DFT results

A titanium-on-lithium antisite defect (TiLi) in TiTlLi3S4 in P-43m (at the chemical potential limit most favorable to the defect) was studied in r2SCAN+rVV10 with HSE06 band edges, where its formation energy (E_F = E_g/2) equals 1.31 eV.

Within r2SCAN with HSE06 band edges, a zinc monovacancy (VZn) in ZnBaTe2O7 in Ama2 (at the chemical potential limit most favorable to the defect) is found to have a formation energy (E_F = E_g/2) of 3.08 eV.

Within r2SCAN with HSE06 band edges, F on S's site in Ag2CdZn3Ga2S8 in P1 (site 1a at 0.85 0.82 0.74, in the growth that favours it most) is found to have a formation energy (E_F = E_g/2) of 1.26 eV.

Cerium replacing mercury (CeHg) in Hg3MgSe4 in P-43m (at the chemical potential limit most favorable to the defect) was studied in r2SCAN+rVV10 with HSE06 band edges (remark: further charges may be stable), where its formation energy (E_F = E_g/2) equals 0.87 eV.

Within r2SCAN with HSE06 band edges, Ge on Si's site in Ge2SiO6 in C2/c (in the growth that favours it most) is found to have a formation energy (E_F = E_g/2) of 0.26 eV.

Chromium replacing gallium (CrGa) in monoclinic Ga2S3 in Cc (4a site, fractional coordinates 0.16, 0.4, 0.49, growth limit where the defect forms most readily) was studied in r2SCAN with HSE06 band edges, where its formation energy (E_F = E_g/2) equals 1.55 eV.

Within r2SCAN with HSE06 band edges, an oxygen monovacancy (VO) in Al2O3 in Pna2_1 (4a site, fractional coordinates 0.02, 0.17, 0.14, growth limit where the defect forms most readily) is found to have a formation energy (E_F = E_g/2) of 1.29 eV.

The hydrogen interstitial (H_i) in BiLuO3 in Pnma (at the chemical potential limit most favorable to the defect) was studied in r2SCAN with HSE06 band edges, where its formation energy (E_F = E_g/2) equals 0.93 eV.

Within r2SCAN+rVV10 with HSE06 band edges, phosphorus replacing sulfur (PS) in 3R-MoS2 in R3m (3a site, fractional coordinates 0, 0, 0.42, growth limit where the defect forms most readily) is found to have a formation energy (E_F = E_g/2) of 0.64 eV.

Within r2SCAN+rVV10 with HSE06 band edges, interstitial Ge in cristobalite-like GeSe2 in I-42d (in the growth that favours it most) is found to have a formation energy (E_F = E_g/2) of 1.92 eV.

Al vacancy in AlTaO4 in I41md (in the growth that favours it most) was studied in r2SCAN with HSE06 band edges, where its formation energy (E_F = E_g/2) equals 2.20 eV.

Within r2SCAN+rVV10 with HSE06 band edges, lanthanum replacing barium (LaBa) in Al3Ba3As5 in R-3c (6a site, fractional coordinates 0, 0, 0.25, growth limit where the defect forms most readily) is found to have a formation energy (E_F = E_g/2) of 0.57 eV.

A selenium-on-tellurium antisite defect (SeTe) in Ge2TeSe in Pm (at the chemical potential limit most favorable to the defect) was studied in r2SCAN+rVV10 with HSE06 band edges, where its formation energy (E_F = E_g/2) equals 0.04 eV.

P on S's site in In2S3 in I41/amd (site 16h at 0 0.02 0.41, in the growth that favours it most) was studied in r2SCAN with HSE06 band edges, where its formation energy (E_F = E_g/2) equals 1.27 eV.

Within r2SCAN with HSE06 band edges, silicon replacing aluminum (SiAl) in Al3GaP4 in P-43m (at the chemical potential limit most favorable to the defect) is found to have a formation energy (E_F = E_g/2) of -0.07 eV.

Within r2SCAN with HSE06 band edges, C on O's site in Cu2MgO4 in I41/a (in equilibrium with the phases into which the crystal would decompose) (remark: further charges may be stable) is found to have a formation energy (E_F = E_g/2) of 7.40 eV.